According to r²SCAN+rVV10, Pm-3m FeRh(100) on Fmmm Rb2P3(111) has a shortest film–substrate distance of 2.34 angstrom and an interface dipole (ID) of 2.47 eV. At the r²SCAN+rVV10 level, the I4/mmm Hf3Te2(001)/Cmcm La3TaO7(001) interface shows a shortest film–substrate distance of 3.22 angstrom and an interface dipole (ID) of 0.20 eV. At the r²SCAN+rVV10 level, P63/mmc Ti2InN(10-10) on I-42m Cu2CdSnTe4(101) shows a shortest film–substrate distance of 2.53 angstrom and an interface dipole (ID) of -0.99 eV. At the r²SCAN+rVV10 level, the R-3m MoB2(01-12)/Fm-3m HfO2(111) interface shows a shortest film–substrate distance of 1.48 angstrom and an interface dipole (ID) of -0.15 eV.